Computed values

[RPBE on r2SCAN geometries] NiSi2 (#225), Ge_Si (remark: not checked against measurements): solution energy of Ge relative to bulk Ge and bulk Si = 0.44 eV
[DFT (r2SCAN)] TaN (#189), Fe_Ta, most stable of the symmetry-inequivalent sites (remark: not checked against measurements; may not be converged with the cell's size): solution energy of Fe relative to bulk Fe and bulk Ta = 2.39 eV
[r2SCAN+rVV10 on r2SCAN geometries] an extra Co atom in amorphous Sc2O3, charge -1, Fermi level at mid-gap, mean over cells' lowest sites (remark: not checked against measurements; a learned potential made the glass): E_sol vs. bulk Co = 3.80 eV, solution energy relative to a free Co atom = -1.09 eV
[HSE06 on r2SCAN geometries] interstitial Rh in amorphous Si4O5N2, charge state q = +3, electron chemical potential at midgap, average over the cells' most stable sites (remark: not checked against measurements; a learned potential made the glass): solution energy relative to a free Rh atom = 3.62 eV
[optB86b-vdW on r2SCAN geometries] MoC (P-6m2), Ir on Mo's site, rich limits set by the pure elements or spontaneous vacancies, ignoring other compounds (remark: not checked against measurements): Ir impurity formation energy in the Mo-rich limit, referenced to bulk Ir = 1.54 eV, Ir impurity formation energy in the C-rich limit, referenced to bulk Ir = 1.09 eV
[PBEsol on rescaled r2SCAN geometries] Ta4N5 (#87), B_i, lowest-energy site, B coordinated by 3 N, relative to α-rhombohedral B (remark: not checked against measurements): solution energy without ZPE correction = 2.80 eV
[PBEsol on rescaled r2SCAN geometries] MoN (#62), phosphorus trapped by the nitrogen vacancy, P coordination: 6 Mo + 6 N, vacancy E_f included, P ref.: PH3 with H2 evolved, N ref.: pure element (remark: not checked against measurements; the defect's cell may have distorted, which slightly raises its energy): solution energy without ZPE correction = 2.55 eV, impurity solution energy after r2SCAN zero-point correction = 2.40 eV
[RPBE on rescaled r2SCAN geometries] TiC (#225), phosphorus trapped by the carbon vacancy, vacancy creation plus P insertion beside 6 Ti, PH3 dissociating to supply P and give off H2, removed C at the pure element's chemical potential (remark: not checked against measurements): solution energy without ZPE correction = 1.16 eV, impurity solution energy after r2SCAN zero-point correction = 1.01 eV
[r2SCAN+rVV10] a-GeSe, one Ar atom, lowest-energy solute site in one amorphous cell, centred 2.74 Å from the nearest atom of the solute-free host, minimum solute–host separation r(Ar–Se) = 3.34 Å (remark: not checked against measurements; a learned potential made the glass): solution energy (relative to the free gas, negative if bound) = 0.17 eV, zero-point energy correction to the solution energy = 0.02 eV
[PBEsol on r2SCAN geometries] extra Ni atom in organosilicate glass (SiCOH) with one methyl group to each Si, charge state q = -1, electron chemical potential at midgap, average over the cells' most stable sites (remark: not checked against measurements; the glass is a bond-switching model): E_sol vs. bulk Ni = 5.22 eV, solution energy relative to a free Ni atom = -0.24 eV
[DFT (r2SCAN)] interstitial Sn atom in amorphous hydrogenated silicon carbonitride, a-SiCN:H, containing 21 at.% H, charge state q = +2, electron chemical potential at midgap, average over the cells' most stable sites (remark: not checked against measurements; the glass is a bond-switching model; the guest binds to a flaw of the glass in some cells; the glass settled further in some cells): E_sol vs. bulk Sn = 1.91 eV, solution energy relative to a free Sn atom = -1.22 eV
[DFT (r2SCAN)] W2C (#162), Zn_W (remark: not checked against measurements): solution energy of Zn relative to bulk Zn and bulk W = 1.14 eV
[r2SCAN+rVV10 on rescaled r2SCAN geometries] AlTa2C (#194), nitrogen trapped by the carbon vacancy, N coordinated by 6 Ta, vacancy formation energy included, N referenced to N2 gas and removed C to elemental C (remark: not checked against measurements): solution energy without ZPE correction = -0.54 eV, impurity solution energy after r2SCAN zero-point correction = -0.51 eV
[RPBE on r2SCAN geometries] AlV2C (#194), Ni_Al (remark: not checked against measurements): solution energy of Ni relative to bulk Ni and bulk Al = 0.65 eV
[RPBE on r2SCAN geometries] ZrSi2 (#63), W_Zr, rich limits from the elemental reference phases or the onset of spontaneous vacancy formation, neglecting secondary compound phases (remark: not checked against measurements): W impurity formation energy in the Zr-rich limit, referenced to bulk W = 2.49 eV, W impurity formation energy in the Si-rich limit, referenced to bulk W = 0.83 eV
[RPBE on r2SCAN geometries] MoSi2 (#139), Os_Si, rich limits from the elemental reference phases or the onset of spontaneous vacancy formation, neglecting secondary compound phases (remark: not checked against measurements; may not be converged with the cell's size): Os impurity formation energy in the Mo-rich limit, referenced to bulk Os = 3.08 eV, Os impurity formation energy in the Si-rich limit, referenced to bulk Os = 3.77 eV